{"compound": "gas-phase ligand exchange Ti(N(CH3)2)2Cl2 + AlCl3 → Ti(N(CH3)2)Cl3 + Al(N(CH3)2)Cl2", "method": "CCSD(T)//ωB97X-D3(BJ)", "remark": "not checked against measurements", "ΔH_rxn at 298 K [kJ mol⁻¹]": 8.5}
{"compound": "gas-phase protolysis Sc(MeCp)3 + CH3OH → Sc(CH3O)(MeCp)2 + MeCpH", "system": "MeCpH: 1-methylcyclopentadiene", "method": "ωB97M-V//ωB97X-D3(BJ)", "remark": "this method missed its lab check on transition metals' reaction enthalpies", "ΔH_rxn at 298 K [kJ mol⁻¹]": -48.5, "ΔG of reaction at 100 °C and 1 bar [kJ mol⁻¹]": -67.8, "ΔG of reaction at 200 °C and 1 bar [kJ mol⁻¹]": -72.7, "ΔG of reaction at 300 °C and 1 bar [kJ mol⁻¹]": -77.5, "ΔG of reaction at 400 °C and 1 bar [kJ mol⁻¹]": -82.2}
{"compound": "gas-phase protolysis Ru(Me-amd)2(CO)2 + HCl → Ru(Me-amd)Cl(CO)2 + HMe-amd", "system": "HMe-amd: N,N'-dimethylacetamidine, Me-amd: N,N'-dimethylacetamidinate", "method": "PW6B95-D3(BJ)//ωB97X-D3(BJ) (ωB97X-V for some structures)", "remark": "the same calculation in ωB97M-V missed its lab check on transition metals' reaction enthalpies", "ΔH_rxn at 298 K [kJ mol⁻¹]": 24.6}
{"compound": "gas-phase reaction of Al(CH3CH(CH3)O)(CH3)2 with CH3OH to form Al(CH3CH(CH3)O)(CH3O)(CH3) and CH4", "method": "ωB97M-V//ωB97X-D3(BJ)", "ΔH_rxn at 298 K [kJ mol⁻¹]": -137.1, "ΔG of reaction at 100 °C and 1 bar [kJ mol⁻¹]": -121.8, "ΔG of reaction at 200 °C and 1 bar [kJ mol⁻¹]": -117.5, "ΔG of reaction at 300 °C and 1 bar [kJ mol⁻¹]": -113.1, "ΔG of reaction at 400 °C and 1 bar [kJ mol⁻¹]": -108.6}
{"compound": "bimolecular oxidative-addition reaction between IrH(PF3)3(g) and CH4(g) producing IrH2(CH3)(PF3)3(g)", "method": "r2SCAN-D4//ωB97X-D3(BJ)", "remark": "the same calculation in ωB97M-V missed its lab check on transition metals' reaction enthalpies", "ΔH_rxn at 298 K [kJ mol⁻¹]": -31.9}
{"compound": "reaction of RhH(CO)4 with PH3 to form Rh(PH2)(CO)4 and H2 in the gas phase", "method": "PBE0-D3(BJ)//ωB97X-D3(BJ)", "remark": "the same calculation in ωB97M-V missed its lab check on transition metals' reaction enthalpies", "ΔH_rxn at 298 K [kJ mol⁻¹]": 1.7}
{"compound": "exchange reaction Rh(C2H5)Cl2(g) + Zn(C2H5)2(g) → Rh(C2H5)2Cl(g) + Zn(C2H5)Cl(g)", "method": "r2SCAN-D4//ωB97X-D3(BJ)", "remark": "not checked against measurements; a ground state's spin is unsure", "ΔH_rxn at 298 K [kJ mol⁻¹]": -142.8}
{"compound": "gas-phase ligand exchange MoH2(EtCp)2 + AlH3 → MoH3(EtCp) + AlH2(EtCp)", "method": "PW6B95-D3(BJ)//ωB97X-D3(BJ)", "remark": "not checked against measurements", "ΔH_rxn at 298 K [kJ mol⁻¹]": 241.6}
{"compound": "gas-phase protolysis Co(tmeda)Cl2 + (CH3)2NNH2 → Co(CH3N(CH3)NH)(tmeda)Cl + HCl", "system": "tmeda: tetramethylethylenediamine", "method": "PBE0-D3(BJ)//ωB97X-D3(BJ)", "remark": "the same calculation in ωB97M-V missed its lab check on transition metals' reaction enthalpies", "ΔH_rxn at 298 K [kJ mol⁻¹]": 115.4}
{"compound": "reaction of Ta(CH3O)(CH3)2Cl2 with CH3OH to form Ta(CH3O)2(CH3)Cl2 and CH4 in the gas phase", "method": "r2SCAN-D4//ωB97X-D3(BJ)", "remark": "the same calculation in ωB97M-V missed its lab check on transition metals' reaction enthalpies", "ΔH_rxn at 298 K [kJ mol⁻¹]": -175.6}
{"compound": "gas-phase abstraction W((CH3)3CN)2(N(CH3)2)2 + OH → W(CH3C(CH2)(CH3)N)((CH3)3CN)(N(CH3)2)2 + H2O", "method": "ωB97M-V//ωB97X-D3(BJ)", "remark": "this method missed its lab check on transition metals' reaction enthalpies", "ΔH_rxn at 298 K [kJ mol⁻¹]": -59.2, "ΔG of reaction at 100 °C and 1 bar [kJ mol⁻¹]": -67.5, "ΔG of reaction at 200 °C and 1 bar [kJ mol⁻¹]": -70.0, "ΔG of reaction at 300 °C and 1 bar [kJ mol⁻¹]": -72.5, "ΔG of reaction at 400 °C and 1 bar [kJ mol⁻¹]": -75.0}
{"compound": "the gas-phase oxidative addition NbHCp2 + HCl → NbH2Cp2Cl", "method": "r2SCAN-D4//ωB97X-D3(BJ)", "remark": "the same calculation in ωB97M-V missed its lab check on transition metals' reaction enthalpies; the path may end in a higher isomer of the product", "ΔH_rxn at 298 K [kJ mol⁻¹]": -162.4}